Computed values

formula & symmetry & system & method & remark & magnetization M [μB/atom] \\
\hline
Pb$_{2}$FeTaO$_{6}$ & Pmm2, orthorhombic & - & SCAN+rVV10 & not the ground state & 0.5 \\
WCo$_{7}$ & Fm$\bar{3}$m, cubic & biaxially strained by +2% in the (001) plane, cell otherwise fixed & DFT-LDA & - & 0.9 \\
CrFeIr2 & Pmmm & - & DFT-LDA & - & 0.4 \\
Mo$_{2}$Ag$_{3}$Co$_{3}$ & Amm2, orthorhombic & uniaxial strain ∥ [010]: -3% & r2SCAN meta-GGA & - & 0.6 \\